Computed values

| compound | space group | system | theory | softest optical mode frequency at q = 0 (negative if unstable) [cm⁻¹] |
|---|---|---|---|---|
| Cd2ZnS2Se | P3m1 | at 3 GPa | Stillinger-Weber (force field) | 73.94 |